{"compound": "ordered Hg0.4Zn0.6S0.4Se0.6", "space_group": "R3m, #160", "method": "AM05", "theoretical E_g [eV]": 0.00}
{"compound": "Li3Bi", "space_group": "P63/mmc", "method": "GLLB-SC", "theoretical E_g [eV]": 1.23, "measured": "Li3Bi (Fm-3m): band gap = 0.7 eV (thermal gap)"}
{"compound": "rhombohedral LiNbO3", "space_group": "R3c, #161", "system": "biaxially strained by +1.5% in the (0001) plane", "method": "PBEsol", "theoretical E_g [eV]": 3.21, "measured": "unstrained LiNbO3 (R3c): optical gap = 3.8 eV (single crystal, onset of fundamental absorption, approximate)"}
{"compound": "Ru2CuNi", "space_group": "Pmmm, #47", "system": "biaxially strained by -1.5% in the (001) plane", "method": "PBEsol", "theoretical E_g [eV]": 0.00}
{"compound": "rutile SnO2", "space_group": "P42/mnm, #136", "method": "GW (G₀W₀@PBE)", "theoretical E_g [eV]": 1.74, "measured": "band gap = 3.5 eV (approximate)"}
{"compound": "ordered AgCl0.25I0.75", "space_group": "Cm, #8", "system": "under 0.5 GPa", "method": "r2SCAN", "theoretical E_g [eV]": 1.59}
{"compound": "LaCeH6", "space_group": "R-3m, #166", "system": "biaxially strained by +1.5% in the (11-20) plane", "method": "PBE", "theoretical E_g [eV]": 0.00}
{"compound": "ordered Mg2InSb0.5As0.5", "space_group": "P4/mmm, #123", "system": "in the unit cell of Li4In2SbAs", "method": "LAK", "theoretical E_g [eV]": 0.00}
{"compound": "AlCl3", "space_group": "C2/m, #12", "method": "PBE0", "theoretical E_g [eV]": 7.32}
{"compound": "LiF", "space_group": "Fm-3m, #225", "method": "GW (G₀W₀@LDA)", "theoretical E_g [eV]": 13.57, "measured": "band gap = 13.7 eV (single crystal, direct)"}
{"compound": "rock-salt BaSe", "system": "biaxially strained by +0.8% in the (001) plane", "method": "HSE06", "theoretical E_g [eV]": 2.93, "measured": "unstrained BaSe (Fm-3m): band gap = 3.7 eV"}
{"compound": "LuYO3", "space_group": "P3m1", "method": "GW (G₀W₀@PBE)", "remark": "doubtful", "theoretical E_g [eV]": 4.32}
{"compound": "3C-SiC", "space_group": "F-43m", "method": "PBE", "theoretical E_g [eV]": 1.39, "measured": "band gap = 2.3 eV (β, sphalerite, 298 K)"}
{"compound": "rutile TiO2", "space_group": "P42/mnm", "system": "+1.5% uniaxial strain along [110]", "method": "PBE", "theoretical E_g [eV]": 1.89, "measured": "unstrained TiO2 (rutile, P42/mnm): band gap = 3.0 eV (bulk)"}
{"compound": "Mg3CdF8", "space_group": "Cmmm", "system": "+4.5% uniaxial strain along [100]", "method": "vdW-DF", "theoretical E_g [eV]": 5.22}
{"compound": "In2AlAs3", "space_group": "P3m1, #156", "method": "r2SCAN", "theoretical E_g [eV]": 0.69}
{"compound": "SnC7", "space_group": "P-43m, #215", "method": "HSE06@PBE", "theoretical E_g [eV]": 2.41}
{"compound": "In6TeS5", "system": "sheet", "method": "HSE06@PBE", "theoretical E_g [eV]": 2.70}
{"compound": "Ge2Sc2Te5", "space_group": "P-3m1", "method": "HSE06", "theoretical E_g [eV]": 1.04}
{"compound": "Tl3Br2I", "space_group": "P-6m2, #187", "method": "PBEsol", "theoretical E_g [eV]": 1.61}
{"compound": "LaOCl", "space_group": "P4/nmm", "method": "LDA", "theoretical E_g [eV]": 3.86}
{"compound": "HfSn3O8", "space_group": "Cmmm", "system": "-1.5% biaxial strain in the (001) plane", "method": "HSE06@PBE", "theoretical E_g [eV]": 3.48}
{"compound": "BeCd2PbSe4", "space_group": "Pmm2, #25", "system": "in the unit cell of BeCd2HgSe4", "method": "HSE06@PBE", "theoretical E_g [eV]": 1.22}
{"compound": "Pb6ZnS7", "space_group": "R-3m", "method": "r2SCAN", "theoretical E_g [eV]": 0.35}
{"compound": "CoNiSnS4", "space_group": "Cm", "method": "r2SCAN", "theoretical E_g [eV]": 0.00}
{"compound": "ordered In0.75Sc0.25N", "space_group": "P3m1, #156", "method": "HSE06", "theoretical E_g [eV]": 1.38}
{"compound": "Pt2Bi", "space_group": "P4/nmm", "method": "r²SCAN+rVV10", "theoretical E_g [eV]": 0.00}
{"compound": "MgIn", "space_group": "Pm-3m, #221", "method": "LAK", "theoretical E_g [eV]": 0.00}
{"compound": "Sn3PtS6Se2", "space_group": "Cm, #8", "system": "under 1 GPa", "method": "PBEsol", "theoretical E_g [eV]": 0.58}
{"compound": "Ca2HfRuO6", "space_group": "P4/mmm", "system": "on the lattice of Sr2HfRuO6", "method": "HSEsol", "theoretical E_g [eV]": 0.00}
{"compound": "SnS", "space_group": "Fm-3m", "system": "on the lattice of GeS", "method": "AM05", "theoretical E_g [eV]": 0.00, "measured": "unstrained SnS (orthorhombic distorted rocksalt): band gap = 1.1 eV"}
{"compound": "InB5As6", "space_group": "Amm2, #38", "system": "under 6 GPa", "method": "rev-vdW-DF2", "theoretical E_g [eV]": 0.00}